Calculated properties

We ran r2SCAN ΔSCF on r2SCAN+rVV10 geometries on a Nb atom (in Cl4Nb; bonded to 4 Cl, and to O and 2 Ir of the surface) of reacted NbCl5 (split into Cl4Nb (on Ir and O) and Cl (on Ir)) on Ir(111)-(2×2)-O (θ = 1/4, fcc sites) (coverage = 0.98/nm2) (remark: its lab check passed, but had no case like this; its calibration, in a metal, may not carry over; other products may be lower; less sure for a transition metal in a compound) and found that its binding energy of the Nb 3d5/2 photoemission line (zero at the Fermi level, calibrated using one measured line) is 204.98 eV.

We ran RPBE ΔSCF on r2SCAN+rVV10 geometries on a surface Ti atom (bonded to 5 N, and to N of the adsorbate; 0.1 Å below the adsorbate-free surface's top heavy atom) beside intact adsorbed SiH3(NMe2) on bare TiN (100) substrate (coverage = 0.86/nm2) (remark: its lab check passed, but had no case like this) and found that its titanium 2p3/2 core-electron binding energy shift (ΔCEBE) from the same level in the substrate is 0.01 eV.

We ran hybrid DFT (HSE06) on Sb on Si's site next to interstitial F in diamond cubic Si in Fd-3m (net spin 0 μB at charge +2 and 1 μB at charge +1) (remark: one charge is never the lowest (negative U); the pair isn't bound at some charges; such energies were too low in their lab check) and found that its optical ionization energy (vertical) for electron detrapping from charge +1 is 0.62 eV and its vertical PL energy, valence band hole captured by the defect at q = +1 is 0.53 eV.

When V_As near the HfO<sub>2</sub>/GaAs(110) interface (distance into GaAs from interface 1 of 0.9 Å, interface 1 being the upper (110) face of GaAs against HfO<sub>2</sub>, neighbours 3 Ga + 1 Hf) is calculated with hybrid DFT (HSE06) (remark: one site in one model; includes a wider rearrangement of the stack; the defect moves or rebonds away from this site; not converged with the cell's size; this method missed its lab check; includes rebonding), the mass-weighted structural difference between the equilibrium geometries in charge states -1 and -3 is 13.8 amu^½ Å.